Computed values

r²SCAN with HSE06 band edges run on bixbyite yttria, boron atom occupying an oxygen lattice site (B_{O}), Δμ at the growth limit of lowest defect ΔH_f (remark: further charges may be stable) finished: formation energy with Fermi level at valence band top (charge -3) = 18.80 eV